First-principles data

When Be_{Te} in alpha-tellurium dioxide [P41212] is calculated with r²SCAN (remark: this charge state isn't settled), the nearest-neighbour distance dNN of Be (neighbour: O), charge +2 is 1.56 angstrom, the off-center distance of the Be dopant, charge state +2 is 1.36 angstrom, the nearest-neighbour distance dNN of Be (neighbour: O), charge +1 is 1.58 angstrom, the off-center distance of the Be dopant, charge state +1 is 1.10 angstrom, the nearest-neighbour distance dNN of Be (neighbour: O), charge -2 is 1.51 angstrom and the off-center distance of the Be dopant, charge state -2 is 1.12 angstrom.
When Be_{Si} in zircon-type ZrSiO4 is calculated with r²SCAN, the nearest-neighbour distance dNN of Be (neighbour: O), charge 0 is 1.61 angstrom, the off-center distance of the Be dopant, charge state 0 is 0.01 angstrom, the nearest-neighbour distance dNN of Be (neighbour: O), charge -1 is 1.61 angstrom, the off-center distance of the Be dopant, charge state -1 is 0.13 angstrom, the nearest-neighbour distance dNN of Be (neighbour: O), charge -2 is 1.63 angstrom and the off-center distance of the Be dopant, charge state -2 is 0.01 angstrom.